First-principles data

DFT (r2SCAN) gives Pt4HgZn3 (P4/nmm) an enthalpy of formation of -0.45 eV/atom. hybrid DFT (HSE06) predicts that Sc2SeS2 (No. 71) has an enthalpy of formation of -2.06 eV/atom. r2SCAN+rVV10 gives BiSnTe2 (R-3m) an enthalpy of formation of -0.14 eV/atom. DFT (r2SCAN) predicts that CsF (P63/mmc) has an enthalpy of formation of -2.85 eV/atom. Experimentally, CsF (cubic, Fm-3m) has a formation enthalpy of -553.5 kJ/mol (298 K).